Computed values

crystal; system; functional; remark; result
amorphous In-Ga-Zn oxide (In:Ga:Zn = 4:2:3); O atom (neighbours Ga at 1.82 Å (which has 4 O), Ga at 1.83 Å (4 O), In at 2.20 Å (6 O)), defect-free, quenched sample 3, 1 eV broadening, energy scale calibrated to ZnO's measured peak; r2SCAN with a full core hole; "such values missed their lab check; a learned potential made the glass"; "rising-edge energy at 0.25 Mb in the O K-edge absorption spectrum 532.43 eV; normalized first moment of the O K-edge XAS spectrum over 528–548 eV 538.96 eV; energy of the 1st of 3 peaks in the oxygen K-edge X-ray absorption spectrum 534.6 eV; O K-edge NEXAFS peak energy (2nd peak out of 3) 537.2 eV; O K-edge photoabsorption peak location (no. 3 of 3) 546.5 eV"
amorphous indium gallium zinc oxide with an atomic ratio of In:Ga:Zn = 5:1:3; O atom (neighbours Zn at 1.98 Å (which has 4 O), In at 2.12 Å (5 O), In at 2.17 Å (5 O), In at 2.26 Å (6 O)), quenched structure 4, no defects, broadening of 1 eV, energy axis shifted so the ZnO peak matches experiment; LAK with a full core hole on r2SCAN geometries; "such values missed their lab check; a learned potential made the glass"; "rising-edge energy at 0.25 Mb in the O K-edge absorption spectrum 531.88 eV; normalized first moment of the O K-edge XAS spectrum over 528–548 eV 538.17 eV; energy of the 1st of 2 peaks in the oxygen K-edge X-ray absorption spectrum 534.1 eV; O K-edge NEXAFS peak energy (2nd peak out of 2) 540.4 eV"
amorphous In-Ga-Zn oxide (In:Ga:Zn = 1:3:6); O atom (neighbours Ga at 1.92 Å (which has 5 O), Zn at 1.96 Å (4 O), Zn at 1.97 Å (5 O), Zn at 2.09 Å (5 O)), defect-free, quenched sample 2, 1 eV broadening, energy scale calibrated to ZnO's measured peak; LAK with a full core hole on r2SCAN geometries; "such values missed their lab check; a learned potential made the glass"; "rising-edge energy at 0.25 Mb in the O K-edge absorption spectrum 531.89 eV; normalized first moment of the O K-edge XAS spectrum over 528–548 eV 538.81 eV; energy of the 1st of 3 peaks in the oxygen K-edge X-ray absorption spectrum 536.5 eV; O K-edge NEXAFS peak energy (2nd peak out of 3) 542.3 eV; O K-edge photoabsorption peak location (no. 3 of 3) 546.5 eV"
amorphous indium gallium zinc oxide with an atomic ratio of In:Ga:Zn = 3:1:2; O atom (neighbours Ga at 1.81 Å (which has 4 O), Zn at 1.87 Å (4 O), In at 2.27 Å (6 O)), defect-free melt-quenched model 3, after rearrangement to a lower-energy configuration, 1 eV broadening, energies calibrated against the measured peak of ZnO; LAK with a full core hole on r2SCAN geometries; "such values missed their lab check; a learned potential made the glass"; "rising-edge energy at 0.25 Mb in the O K-edge absorption spectrum 531.73 eV; normalized first moment of the O K-edge XAS spectrum over 528–548 eV 538.81 eV; energy of the 1st of 2 peaks in the oxygen K-edge X-ray absorption spectrum 533.5 eV; O K-edge NEXAFS peak energy (2nd peak out of 2) 544.0 eV"
InGaZnO4 in the amorphous state; O atom (neighbours Ga at 1.83 Å (which has 4 O), Zn at 2.07 Å (5 O), In at 2.25 Å (6 O)), quenched structure 5, no defects, broadening of 1 eV, energy axis shifted so the ZnO peak matches experiment; r2SCAN with a full core hole; "such values missed their lab check; a learned potential made the glass"; "rising-edge energy at 0.25 Mb in the O K-edge absorption spectrum 531.61 eV; normalized first moment of the O K-edge XAS spectrum over 528–548 eV 538.05 eV; energy of the 1st of 3 peaks in the oxygen K-edge X-ray absorption spectrum 533.5 eV; O K-edge NEXAFS peak energy (2nd peak out of 3) 540.3 eV; O K-edge photoabsorption peak location (no. 3 of 3) 546.4 eV"
amorphous indium gallium zinc oxide with an atomic ratio of In:Ga:Zn = 1:3:2; O atom (of those within 4 Å) whose 1s level changes most at an O vacancy (charge +2); LAK with a full core hole on r2SCAN geometries; "such values missed their lab check; a learned potential made the glass; some sites include a lasting rearrangement of the glass"; "mean O K-edge absorption onset over the 3 sites bonded to 1 In, 2 Ga and 1 Zn (cross-section threshold 0.25 Mb, 1 eV broadening, calibrated to the measured ZnO peak) 532.40 eV; centroid of the O K-edge X-ray absorption spectrum between 528 and 548 eV, broadened by 1 eV, aligned to the experimental peak of ZnO and averaged over 16 sites 538.52 eV; lowest O K-edge XAS centroid among 16 sites (528–548 eV window, 1 eV broadening, aligned to the experimental peak of ZnO) 538.13 eV; spectral centre of mass of the O K-edge absorption (528 to 548 eV, 1 eV smearing, calibrated using the measured peak of ZnO, maximum among 16 sites) 538.84 eV; O K-edge centroid scatter (1σ, 16 sites) 0.23 eV; centroid of the O K-edge X-ray absorption spectrum from 528 to 548 eV, broadened by 1 eV, aligned to the experimental peak of ZnO and averaged over the 5 O sites coordinated by 2 Ga and 1 Zn 538.51 eV"
Ga2O3 in the amorphous state; O atom (neighbours Ga at 1.88 Å (which has 5 O), Ga at 1.92 Å (4 O), Ga at 1.99 Å (6 O)), quenched structure 4, no defects, broadening of 1 eV, energy axis shifted so the ZnO peak matches experiment; LAK with a full core hole on r2SCAN geometries; "such values missed their lab check; a learned potential made the glass"; "rising-edge energy at 0.25 Mb in the O K-edge absorption spectrum 532.50 eV; normalized first moment of the O K-edge XAS spectrum over 528–548 eV 539.09 eV; energy of the 1st of 4 peaks in the oxygen K-edge X-ray absorption spectrum 535.2 eV; O K-edge NEXAFS peak energy (2nd peak out of 4) 538.2 eV; O K-edge photoabsorption peak location (no. 3 of 4) 540.2 eV; O K-edge XAS peak position (4th of 4 peaks) 547.0 eV"
a-In-Zn-O (cation ratio In:Zn = 1:1); O atom (neighbours Zn at 1.90 Å (which has 4 O), In at 2.23 Å (6 O), In at 2.31 Å (5 O), In at 2.32 Å (6 O)), quenched structure 4, no defects, broadening of 1 eV, energy axis shifted so the ZnO peak matches experiment; r2SCAN with a full core hole; "such values missed their lab check; a learned potential made the glass"; "rising-edge energy at 0.25 Mb in the O K-edge absorption spectrum 531.26 eV; normalized first moment of the O K-edge XAS spectrum over 528–548 eV 538.22 eV; energy of the 1st of 3 peaks in the oxygen K-edge X-ray absorption spectrum 533.0 eV; O K-edge NEXAFS peak energy (2nd peak out of 3) 537.9 eV; O K-edge photoabsorption peak location (no. 3 of 3) 546.0 eV"
amorphous In-Zn oxide (In:Zn = 1:3); O atom (neighbours Zn at 1.91 Å (which has 5 O), Zn at 1.99 Å (4 O), Zn at 2.05 Å (4 O), In at 2.11 Å (5 O)), defect-free, quenched sample 4, 1 eV broadening, energy scale calibrated to ZnO's measured peak; LAK with a full core hole on r2SCAN geometries; "such values missed their lab check; a learned potential made the glass"; "rising-edge energy at 0.25 Mb in the O K-edge absorption spectrum 531.61 eV; normalized first moment of the O K-edge XAS spectrum over 528–548 eV 538.74 eV; energy of the 1st of 3 peaks in the oxygen K-edge X-ray absorption spectrum 534.2 eV; O K-edge NEXAFS peak energy (2nd peak out of 3) 536.3 eV; O K-edge photoabsorption peak location (no. 3 of 3) 539.6 eV"
amorphous indium gallium zinc oxide with an atomic ratio of In:Ga:Zn = 1:1:4; "O atom (neighbours Zn at 1.87 Å (which has 4 O), Zn at 1.89 Å (4 O), Zn at 1.89 Å (5 O); 1.98 Å from the defect) at an O vacancy (charge +2; the missing O was bonded to 1 Ga and 3 Zn; nearest metals Zn at 1.8 Å, Zn at 2.3 Å, Zn at 2.3 Å, Ga at 2.3 Å and Ga at 3.2 Å), 1 eV broadening, energies calibrated against the measured ZnO peak"; r2SCAN with a full core hole; "such values missed their lab check; a learned potential made the glass; includes a lasting rearrangement of the glass"; "rising-edge energy at 0.25 Mb in the O K-edge absorption spectrum 531.48 eV; normalized first moment of the O K-edge XAS spectrum over 528–548 eV 538.43 eV; energy of the 1st of 3 peaks in the oxygen K-edge X-ray absorption spectrum 535.4 eV; O K-edge NEXAFS peak energy (2nd peak out of 3) 542.8 eV; O K-edge photoabsorption peak location (no. 3 of 3) 546.4 eV"
amorphous indium gallium zinc oxide with an atomic ratio of In:Ga:Zn = 1:2:1; "O atom (of a hydroxyl; neighbours Ga at 1.87 Å (which has 4 O), Zn at 1.98 Å (4 O); H at 0.987 Å; 0.99 Å from the defect) at interstitial H (charge +1; as a hydroxyl; nearest metals Zn at 2.4 Å, Ga at 2.4 Å, In at 2.4 Å, Ga at 2.8 Å and In at 2.8 Å), 1 eV broadening, energies calibrated against the measured ZnO peak"; r2SCAN with a full core hole; "such values missed their lab check; a learned potential made the glass"; "rising-edge energy at 0.25 Mb in the O K-edge absorption spectrum 533.79 eV; normalized first moment of the O K-edge XAS spectrum over 528–548 eV 539.56 eV; energy of the 1st of 2 peaks in the oxygen K-edge X-ray absorption spectrum 537.7 eV; O K-edge NEXAFS peak energy (2nd peak out of 2) 541.6 eV"
amorphous indium gallium zinc oxide with an atomic ratio of In:Ga:Zn = 2:1:1; O atom (neighbours Ga at 1.88 Å (which has 5 O), Zn at 1.95 Å (5 O), In at 2.06 Å (5 O)), quenched structure 2, no defects, broadening of 1 eV, energy axis shifted so the ZnO peak matches experiment; r2SCAN with a full core hole; "such values missed their lab check; a learned potential made the glass"; "rising-edge energy at 0.25 Mb in the O K-edge absorption spectrum 531.14 eV; normalized first moment of the O K-edge XAS spectrum over 528–548 eV 538.71 eV; energy of the 1st of 3 peaks in the oxygen K-edge X-ray absorption spectrum 534.1 eV; O K-edge NEXAFS peak energy (2nd peak out of 3) 537.7 eV; O K-edge photoabsorption peak location (no. 3 of 3) 541.5 eV"
amorphous indium gallium zinc oxide with an atomic ratio of In:Ga:Zn = 3:1:1; O atom (neighbours Zn at 1.94 Å (which has 4 O), In at 2.07 Å (6 O), In at 2.14 Å (5 O)), quenched structure 1, no defects, broadening of 1 eV, energy axis shifted so the ZnO peak matches experiment; r2SCAN with half a core hole; "such values missed their lab check; a learned potential made the glass"; "rising-edge energy at 0.25 Mb in the O K-edge absorption spectrum 530.94 eV; normalized first moment of the O K-edge XAS spectrum over 528–548 eV 538.38 eV; energy of the 1st of 3 peaks in the oxygen K-edge X-ray absorption spectrum 533.3 eV; O K-edge NEXAFS peak energy (2nd peak out of 3) 535.6 eV; O K-edge photoabsorption peak location (no. 3 of 3) 541.5 eV"
amorphous In-Ga oxide (In:Ga = 3:1); O atom (neighbours Ga at 1.81 Å (which has 4 O), Ga at 1.99 Å (5 O), In at 2.10 Å (6 O)), defect-free, quenched sample 2, 1 eV broadening, energy scale calibrated to ZnO's measured peak; r2SCAN with half a core hole; "such values missed their lab check; a learned potential made the glass"; "rising-edge energy at 0.25 Mb in the O K-edge absorption spectrum 532.13 eV; normalized first moment of the O K-edge XAS spectrum over 528–548 eV 538.91 eV; energy of the 1st of 3 peaks in the oxygen K-edge X-ray absorption spectrum 535.0 eV; O K-edge NEXAFS peak energy (2nd peak out of 3) 537.7 eV; O K-edge photoabsorption peak location (no. 3 of 3) 540.3 eV"
amorphous indium gallium zinc oxide with an atomic ratio of In:Ga:Zn = 2:1:2; O atom (neighbours Ga at 1.85 Å (which has 4 O), Ga at 1.92 Å (5 O), Zn at 1.99 Å (4 O)), quenched structure 3, no defects, broadening of 1 eV, energy axis shifted so the ZnO peak matches experiment; r2SCAN with a full core hole; "such values missed their lab check; a learned potential made the glass"; "rising-edge energy at 0.25 Mb in the O K-edge absorption spectrum 532.25 eV; normalized first moment of the O K-edge XAS spectrum over 528–548 eV 538.82 eV; energy of the 1st of 4 peaks in the oxygen K-edge X-ray absorption spectrum 534.6 eV; O K-edge NEXAFS peak energy (2nd peak out of 4) 536.5 eV; O K-edge photoabsorption peak location (no. 3 of 4) 540.7 eV; O K-edge XAS peak position (4th of 4 peaks) 545.3 eV"
amorphous In-Ga-Zn oxide (In:Ga:Zn = 10:1:1); O atom (neighbours In at 2.17 Å (which has 6 O), In at 2.23 Å (5 O), In at 2.23 Å (5 O), In at 2.27 Å (6 O)), defect-free, quenched sample 4, 1 eV broadening, energy scale calibrated to ZnO's measured peak; r2SCAN with half a core hole; "such values missed their lab check; a learned potential made the glass"; "rising-edge energy at 0.25 Mb in the O K-edge absorption spectrum 530.80 eV; normalized first moment of the O K-edge XAS spectrum over 528–548 eV 538.37 eV; energy of the 1st of 2 peaks in the oxygen K-edge X-ray absorption spectrum 532.8 eV; O K-edge NEXAFS peak energy (2nd peak out of 2) 539.2 eV"